Computed values

monoclinic potassium lithium gallium fluoride (K$_4$LiGaF$_8$) [C2/m] by LDA → computed bandgap energy 4.51 eV